| Formula | Symmetry | Case | Method | Remark | Result |
|---|---|---|---|---|---|
| B_Si–H complex near the SiO2/Si(001) interface (model 2) | - | 2.8 Å from interface 1 on the Si side | HSE | one site in one model; this method missed its lab check | 0/-1 CTL with respect to the VBM of Si 0.98 eV |
| amorphous InGaZnO4 (cooled at 3 K/ps) | - | O atom (neighbours Ga at 1.77 Å (which has 4 O), In at 2.01 Å (5 O)), defect-free, quenched sample 7, 1 eV broadening, energy scale calibrated to ZnO's measured peak | LAK with a full core hole on r2SCAN geometries | not checked against measurements; a learned potential made the glass | oxygen K-edge photoabsorption cross section at peak 1 of 2 0.93 Mb; absolute height of the 2nd of 2 peaks in the oxygen K-edge absorption spectrum 0.65 Mb |
| bare Ru(0001) surface | - | gain peak (mostly the rock of CH3 bonded to C) in the infrared difference spectrum (after less before, reacting groups only, field normal to the surface, 20 cm-1 line width) of the step ZnEt2 → ZnEt* + Et*, A_cell = 1.0 nm² | r2SCAN+rVV10 | not checked against measurements; the product may have lower forms | increase in infrared intensity per cell (equivalent single line of the same height) 38 km/mol |
| amorphous InGaZnO4 with an amorphous HfO2 overlayer | - | O vacancy with added 2 H (charge +4; 5.3 Å into the amorphous HfO2 from the interface; nearest its centre are O at 2.0 Å, Hf at 2.2 Å and H at 2.3 Å) in a stack | PBEsol on HSE06 geometries | atoms' shifts narrowly missed their lab check; one small model of the interface; includes a wider rearrangement of the stack; the passivant doesn't stay bonded at the defect | initial-state O 1s BE with the defect minus that without it, for one atom 3.8 Å from the defect center 0.77 eV; initial-state Hf 4f BE with the defect minus that without it, for one atom 4.0 Å from the defect center 0.32 eV; initial-state O 1s BE with the defect minus that without it, for one atom 4.3 Å from the defect center 0.52 eV; initial-state Hf 4f BE with the defect minus that without it, for one atom 4.6 Å from the defect center 0.46 eV; initial-state O 1s BE with the defect minus that without it, for one atom 4.7 Å from the defect center 0.65 eV; initial-state O 1s BE with the defect minus that without it, for one atom 5.4 Å from the defect center 0.83 eV |
| rhombohedral perovskite LaAlO3 | - | Sr atom occupying a La lattice site, energetically preferred configuration in each charge state | HSE | rough, as the host's stress is far from linear; the supercell may bias an open shell's anisotropy; not checked against measurements | shift of the defect formation energy on -1.5% hydrostatic volume change, q = +1, Fermi level pinned at the valence band maximum 23 meV; shift of the defect formation energy on +1.5% hydrostatic volume change, q = +1, Fermi level pinned at the valence band maximum -28 meV; change in defect formation energy at +2% biaxial strain in the (001) plane for charge state +1, with the Fermi level at the VBM -100 meV; ΔE_form (-1% strain, uniaxial stress ∥ [100], q = +1, EF at VBM, most stable orientation) 55 meV; ΔE_form (+1% strain, uniaxial stress ∥ [100], q = +1, EF at VBM, most stable orientation) 19 meV |
| low quartz (SiO2) | - | H–Al complex (H_i–Al_Si), spin magnetic moments of 0 and 1 μB in charge states 0 and -1, respectively | HSE | one charge is never the lowest (negative U); one vibration describes it poorly; such values missed their lab check | Huang–Rhys S of the final charge state 0 after a vertical transition at the geometry of charge state -1 55; effective phonon energy ħΩ in charge state 0, along the 0/-1 configuration coordinate 105 meV; effective phonon energy ħΩ in charge state -1, along the 0/-1 configuration coordinate 36 meV |
| V2N | P-31m | vacancy-mediated migration of K, at a V lattice site with a paired V vacancy, rich limits bounded by the pure elements or by spontaneously forming vacancies, no competing compounds included | PBEsol on r2SCAN geometries | the same calculation in r2SCAN missed its lab check; diffusion in real samples may be far faster | diffusion activation energy at the equilibrium vacancy concentration under V-rich conditions 4.84 eV; diffusion activation energy at the equilibrium vacancy concentration under N-rich conditions 3.15 eV |
| monoclinic HfO2 | P21/c | Sc on Hf's site next to a vacancy of O, in its lowest form at each charge | HSE | not checked against measurements | lowest principal value of the force dipole tensor at defect charge q = -1, Fermi level at the top of the valence band (positive when it dilates the crystal) -4.0 eV; middle eigenvalue of the elastic dipole tensor, charge state -1, EF at the valence band maximum (positive for lattice expansion) -2.3 eV; largest principal value of the elastic dipole tensor in charge state -1 with the Fermi level at the VBM (positive for lattice expansion) 2.6 eV |
| surface-bound SiH3SiH2 on silicon-terminated Mo5Si3(110) | - | - | rev-vdW-DF2 | - | shortest Si_ads–Si_surf distance 2.28 Å |
| Ge(111) surface with H termination | - | reaction SnCl2(g) + H* → SnHCl2* (insertion in a surface bond) at a surface Ge atom, lateral cell area of 1.25 nm² | r2SCAN+rVV10 | - | change in activation energy on including ZPE, with the adsorbed state as the initial state -0.03 eV; zero-point correction to ETS, with the separated reactants as the zero of energy -0.04 eV; ZPE correction to the adsorption energy of the unreacted adsorbed state 0.00 eV; zero-point correction to ΔE_rxn, from the separated reactants to the product 0.01 eV |
| wurtzite AlN | - | vacancy–Ge complex (V_Al–Ge_Al), charge -1, spin 1/2, about Cs symmetry, nucleus: N with 3 Al at 1.79 to 1.80 Å, 3.4 Å from the atom with the most spin, mean of 2 alike | PBEsol on HSE06 geometries | - | ¹⁴N isotropic hyperfine coupling constant 5.44 MHz; axial part b of the ¹⁴N hyperfine interaction (A∥ = a_iso + 2b) 4.97 MHz; Voronoi spin population of the atom 0.111 electrons |
| Si(111), with one OH on each top Si atom | - | band of the Si-O stretch of OH bonded to Si (4 modes per cell) at the reacting site after the step O-H* + SiMe3(NMe2) → O-SiMe3* + HNMe2, 1.2 nm² cell | r2SCAN+rVV10 | an idealized termination; the product may have lower forms | harmonic wavenumber of the lowest mode in the band 783 cm^-1; harmonic wavenumber of the highest mode in the band 822 cm^-1 |
| RhH(CO)4(ads) on O-precovered Rh(111) with an O areal density of 10.2 × 10^14 cm⁻² | - | lateral cell area: 1.57 nm² | optB88-vdW//rev-vdW-DF2 | the same calculation in rev-vdW-DF2 missed its lab check on clean surfaces; it may split as it lands; a bond is so stretched that an adsorbate may be little more than its pieces; an adsorbed state may be short-lived; the clean surface was searched harder than the layer; the clean surface's cell may differ in width | E_ads − E_ads(clean surface), positive if weaker 2.07 eV |
| initially bare GaAs(110), after adsorbing 4.4 H per nm² | - | removal of one surface atom as GaH3(g), 1.35 nm² cell | HSE06//r2SCAN+rVV10 | not checked against measurements; an upper bound | removal energy of the most easily removed site found, with surface species providing any ligands 4.12 eV |
| bare Mo(110) surface | - | band of the symmetric Mo-Si stretch of SiH bonded to four Mo (one mode per cell) at the reacting site after the step SiH2* → SiH* + H* (earlier: SiH4 dissociates at its bond to H, then the fragment gives H to the face), A_cell = 1.1 nm² | r2SCAN+rVV10 | not checked against measurements; the product may have lower forms | IIR per cell (E ⊥ surface) 0.7 km/mol |
| α-Al2O3 | R-3c | Ta interstitial, charge +1, spin 1, about S6 symmetry, nucleus: Al with 6 O at 1.83 to 1.98 Å, 3.69 Å from the atom with the most spin, mean of 6 alike | r2SCAN on HSE06 geometries | the sign means little, as η is near 1 | quadrupole coupling constant CQ(²⁷Al) 3.08 MHz |
| bixbyite In2O3 | Ia-3 | vacancy–Sc complex (V_In–Sc_In), minimum-energy geometry along the jump path | HSE | a rival form or path lies close; not checked against measurements | relaxation volume ΔV_rel of the -3 charge state, Fermi energy at the valence band edge 7.2 Å^3; relaxation volume ΔV_rel of the -3 charge state, Fermi energy at the conduction band edge -10.7 Å^3 |
| bare Ta(110) | - | ordered monolayer of the carboxylic acid C7HF5O2 (R-COOH → RCOO* + ½ H2, R = pentafluorophenyl), 3.26 molecules per nm², 2 per cell | optB88-vdW on rev-vdW-DF2 geometries | not checked against measurements; noisy by about 0.05 eV | substrate work function before coating 4.98 eV |
| monoclinic ZrO2 | P21/c | vacancy–La complex (V_O–La_Zr), charge -2, spin 1/2, on the O site with 3 Zr at a mean 2.09 Å, about C1 symmetry, nucleus: Zr with 6 O at 2.05 to 2.35 Å, 3.31 Å from the atom with the most spin | HSE | - | Voronoi spin population of the atom -0.028 electrons; l = 0 projected spin population in the atom's PAW sphere -0.006 electrons; integrated d spin density inside the atomic PAW sphere -0.026 electrons |
| cubic Y2O3 | Ia-3 | F on O's site next to N on O's site, charge -1, spin 1/2, about C1 symmetry, nucleus: O with 4 Y at 2.21 to 2.29 Å, 2.25 Å from the atom with the most spin | DD-PBE0 on HSE06 geometries | this charge is never the stable one | isotropic part of the ¹⁷O hyperfine tensor -14.8 MHz; anisotropic ¹⁷O hyperfine coupling constant b (A∥ = a + 2b) -3.73 MHz; Voronoi spin population of the atom 0.069 electrons |
| substrate-free Hf0.5Zr0.5O2 film 6 cation layers thick, cut parallel to the (001) plane of the monoclinic P21/c crystal | - | 2×1 cell with Hf and Zr in alternating planes, unpassivated surfaces, 1 Sr replacing Hf and 1 O vacancy per 53-Å² cell, dopants in the outer cation layer at the side with the lower vacuum level before doping | r2SCAN+rVV10 | not checked against measurements; includes a lasting rearrangement of the host | dissolution energy of rocksalt SrO with displaced host cations forming monoclinic HfO2 -1.361 eV per Sr; vacuum-level offset relative to its undoped value (high-E_vac face minus low-E_vac face, labelled prior to doping) 1.30 eV |
| GaInSeTe2 monolayer of the α-In2Se3 structure type, stacked Te-Ga-Se-In-Te upward from the bottom | - | relaxed from a polar starting structure with the fourfold-coordinated metal at the bottom and the sixfold-coordinated one on top | GGA-PBEsol | not checked against measurements | calculated band gap 0.40 eV |
| gas-phase ligand-exchange reaction NbH3F2 + AlH3 → NbH4F + AlH2F | - | - | ωB97X-D3(BJ) | - | length of the reacting Nb–F bond in the first reactant 1.85 Å; Mayer bond index for the Nb-F bond that reacts in the first reactant 0.96; Nb Hirshfeld charge (first reactant) 0.81 e; r(Al-H) for the reacting bond of reactant 2 1.59 Å; Al–H Mayer bond order in the second reactant (reacting bond) 0.95; Hirshfeld charge at the Al center of the second reactant 0.49 e |
| amorphous phase of In-Ga-Zn-O with 3:2:1 cation stoichiometry | - | Ga atom (bonded to 5 O at 1.86 to 2.21 Å), melt-quench model no. 3, without defects | r2SCAN with semicore states | such values missed their lab check; a learned potential made the glass | quadrupole interaction constant C_Q of the ⁷¹Ga nucleus 18.9 MHz |
| aqueous cleavage of the Si-O bond of Si(CH=CH2)(CH3)2-OSiH3 (a cluster model of a silylated oxide or low-k film) by HF | - | 3 additional explicit H₂O, etchant at 1 mol L⁻¹, associative reaction path | ωB97M-V/C-PCM//B3LYP-D4 | this method missed its lab check | ΔGRC relative to isolated reactants (T = 25 °C) 32.3 kJ/mol; Gibbs activation energy ΔG‡ of TS1 measured from the separate reactants (2 H transfers with formation of the Si-F bond, 25 °C) 113.5 kJ/mol; free energy ΔG of the reaction intermediate referenced to infinitely separated reactants (adduct, 25 °C) 108.9 kJ/mol; Gibbs free energy of the product complex relative to the separated reactants at 25 °C 23.2 kJ/mol |
| amorphous phase of In-Ga-Zn-O with 3:1:1 cation stoichiometry | - | O atom (bonded to 2 In, 1 Ga and 2 Zn; 2.91 Å from the defect) at an O vacancy (charge 0; the missing O was bonded to 2 In and 2 Zn; nearest metals Zn at 1.4 Å, Zn at 1.5 Å, In at 2.4 Å, In at 2.6 Å and Zn at 3.6 Å) | LAK on r2SCAN geometries | such values missed their lab check; a learned potential made the glass | ¹⁷O quadrupole coupling constant (C_Q) 2.43 MHz |
| zinc blende ZnSe | F-43m | vacancy–vacancy complex (V_Zn–V_Se), energetically preferred configuration in each charge state | HSE | not checked against measurements | shift of the defect formation energy on -1.5% hydrostatic volume change, q = -2, Fermi level pinned at the valence band maximum -238 meV; formation energy relative to the unstrained crystal at -2% biaxial strain in the (001) plane, most stable orientation, defect charge -2, Fermi energy at the valence band edge -414 meV; ΔE_form (-1% strain, uniaxial stress ∥ [110], q = -2, EF at VBM, most stable orientation) -181 meV; ΔE_form (+1% strain, uniaxial stress ∥ [110], q = -2, EF at VBM, most stable orientation) -16 meV |
| Cl adsorbed on clean GaN(10-10), coverage 6.1 nm⁻² | - | A = 0.99 nm² per surface cell | r2SCAN+rVV10 | a rebuilt layer, which a real surface needn't reach | HOMO level of the slab's upper half relative to vacuum -6.55 eV; vacuum-referenced CBM projected on the upper half of the slab -4.99 eV |
| pristine Pt(111) | - | ordered monolayer of the thiol C11H24OS (R-SH → RS* + ½ H2, R = 11-hydroxyundecyl), coverage 3.75 molecules nm⁻², 1 per surface cell | optB88-vdW on rev-vdW-DF2 geometries | this kind of calculation missed its lab check; such changes were mostly too negative; noisy by about 0.05 eV | work function shift ΔΦ on coating -2.20 eV |
| clean β-Si3N4(10-10) slab | - | surface N atom (bonded to 3 Si; 2.0 Å below the adsorbate-free surface's top heavy atom; N-Si 1.76 to 1.77 Å) beside intact adsorbed O3, at a coverage of 0.76/nm² | r2SCAN on r2SCAN+rVV10 geometries | a bond of the surface opens | ground-state q_Bader(N) -2.30 e; final-state Bader charge of N, including the core-hole charge -1.74 e |
| 4H-SiC | P63mc | Ti–Si complex (Ti_Si–Si_C), 4H polytype, charge +1, spin 1/2, on the quasi-cubic site of C and the quasi-cubic site of Si, about C3v symmetry, nucleus: C with 3 Si at 1.86 to 1.90 Å and 1 Ti at 1.97 Å, 3.02 Å from the atom with the most spin, mean of 3 alike | HSE | - | principal ¹³C hyperfine coupling constant of smallest magnitude 1.46 MHz; ¹³C hyperfine tensor eigenvalue with the second-largest absolute value 1.61 MHz; ¹³C hyperfine principal value Azz (largest in magnitude) 15.1 MHz; core-polarization correction to the ¹³C Fermi-contact hyperfine coupling -4.00 MHz |
| short-circuited Ru(0001)/Pca2_1-HfO2(111)/Ru(0001) heterostructure | - | 6 cation planes thick, hcp Ru strained to fit the film, abrupt single-domain model, polarization counted from cubic fluorite, with 1/2 O added for each outermost cation at its top interface, polarized toward the top interface | r2SCAN+rVV10 | not checked against measurements | normalized out-of-plane polarization P/P_bulk in the middle of the film 120 % |